We ran HSE06 on r2SCAN geometries on a-InGaZnO4 (cooling rate 270 K/ps) (defect-free) (remark: such values missed their lab check; a learned potential made the glass) and found that its ¹⁷O NMR quadrupolar coupling C_Q (mean absolute value, averaged over 8 melt-quench models) is 3.91 MHz, its lowest per-sample mean magnitude of the ¹⁷O nuclear quadrupole coupling constant C_Q across 8 quenched samples is 3.64 MHz, its highest per-sample mean magnitude of the ¹⁷O nuclear quadrupole coupling constant C_Q across 8 quenched samples is 4.21 MHz, its scatter (1σ) of the mean size of the quadrupole coupling C_Q of ¹⁷O (over 8 quenched samples) is 0.17 MHz, its mean size of the quadrupole coupling C_Q of ⁶⁷Zn (mean over 8 quenched samples) is 24.4 MHz and its mean size of the quadrupole coupling C_Q of ⁶⁷Zn (lowest of 8 quenched samples) is 19.6 MHz.